Calculations on ZnSnP4O12 [C2/c] with r2SCAN yield an electrons per atom (filled shells, Zn 3d) of 9.9, a band centre from the valence band top (filled shells, Zn 3d) of -5.15 eV, an electrons per atom (filled shells, Sn 5s) of 1.9, a band centre from the valence band top (filled shells, Sn 5s) of -3.39 eV, an electrons per atom (filled shells, Sn 5p) of 0.8 and a band centre from the valence band top (filled shells, Sn 5p) of -4.99 eV.
Calculations on Al5Pd2 [No. 15] with r2SCAN yield an electrons per atom (filled shells, Pd 4d) of 9.3, a band centre from the Fermi level (filled shells, Pd 4d) of -4.66 eV, an electrons per atom (filled shells, Al 3p) of 2.2 and a band centre from the Fermi level (filled shells, Al 3p) of -4.25 eV.